Calculations on Ag2CdSiSe3Te (Cm) (at 1.5 GPa) with r2SCAN-L yield a directionally averaged hole effective mass (harmonic mean) of 0.890 m_0. With r2SCAN+D3(BJ)-ATM, we obtain for Mg4Se2I3Br (#8) a directionally averaged hole effective mass (harmonic mean) of 0.612 m_0. With SCAN+rVV10, we obtain for Al5As3Se3 (Pmm2) a directionally averaged hole effective mass (harmonic mean) of 0.975 m_0. Calculations on CaC2 (#2) with PBEsol yield a directionally averaged hole effective mass (harmonic mean) of 2.179 m_0. Calculations on Hf4Rh4Sb3As (#215) (with the lattice vectors of Ti4Rh4Sb3As) with r2SCAN yield a directionally averaged hole effective mass (harmonic mean) of 0.347 m_0. Calculations on Li2MnCl4 (#82) with PBEsol (remark: doubtful) yield a directionally averaged hole effective mass (harmonic mean) of 2.722 m_0. With rVV10, we obtain for C18H10S4 (#2) (at 2 GPa) (remark: doubtful) a directionally averaged hole effective mass (harmonic mean) of 0.858 m_0. Calculations on ScLuO3 (R-3c) with SCAN yield a directionally averaged hole effective mass (harmonic mean) of 0.845 m_0. With rVV10, we obtain for C2H6Br5SeTa (#36) ((100) in-plane biaxial strain of -0.8%) a directionally averaged hole effective mass (harmonic mean) of 1.891 m_0, a total energy per atom referenced to zero strain of 0.208 meV atom⁻¹ and an average in-plane normal stress (+ tensile, − compressive) of -0.205 GPa. With rVV10, we obtain for C4H12F4O2Se2Sn2 (#2) (under uniaxial strain of +1.2% in the [100] direction) a directionally averaged hole effective mass (harmonic mean) of 2.521 m_0, a total energy per atom referenced to zero strain of 0.068 meV atom⁻¹ and a tension-positive uniaxial stress of 0.149 GPa. With r2SCAN, we obtain for GdSbO4 (P2/c) (remark: doubtful) a directionally averaged hole effective mass (harmonic mean) of 1.746 m_0. Calculations on BaCaPCl (#160) with PBEsol yield a directionally averaged hole effective mass (harmonic mean) of 0.839 m_0, a Hill-averaged shear modulus G_H of 16.56 GPa, a VRH-averaged elastic modulus E of 42.65 GPa, an elastic modulus C11 of 60.27 GPa and an elastic modulus C12 of 24.58 GPa. With r2SCAN, we obtain for 36H-SiC (+6.75% shear deformation between [0001] and [11-20]) (remark: doubtful: the result may have an error that comes from the set-up or the analysis) a directionally averaged hole effective mass (harmonic mean) of 1.030 m_0. In the lab, unstrained SiC (alpha, wurtzite, P63mc) shows a hole mass of 1 m_e (300 K). Calculations on KLuTe2 (R-3m) with BEEF-vdW yield a directionally averaged hole effective mass (harmonic mean) of 0.334 m_0, a Hill-averaged shear modulus G_H of 18.46 GPa, a VRH-averaged elastic modulus E of 45.61 GPa, an elastic modulus C11 of 57.13 GPa and an elastic modulus C12 of 14.66 GPa. Calculations on M'-LuTaO4 (+1.5% biaxial strain parallel to (010), zero out-of-plane strain) with PBEsol yield a directionally averaged hole effective mass (harmonic mean) of 1.392 m_0, a median optical transition energy E_med of 8.309 eV, a total energy per atom referenced to zero strain of 6.674 meV atom⁻¹ and an average in-plane normal stress (+ tensile, − compressive) of 6.325 GPa. Calculations on In4AlP2Sb3 (#5) (+1.8% shear deformation between [001] and [010]) with r2SCAN yield a directionally averaged hole effective mass (harmonic mean) of 0.115 m_0, a total energy per atom referenced to zero strain of 1.129 meV atom⁻¹ and a shearing stress of 0.673 GPa.